compound	space group	theory	average unscreened plasma frequency [eV]
Zr2O3	P-4m2, no. 115	r2SCAN, from the Fermi surface	2.05
SiP4	R-3m, no. 166	r2SCAN, from the Fermi surface	8.85
Zn3Ag	P-6m2, no. 187	r2SCAN, from the Fermi surface	7.97
V3Nb5Ba2O12	Cmmm, no. 65	r2SCAN, from the Fermi surface	2.75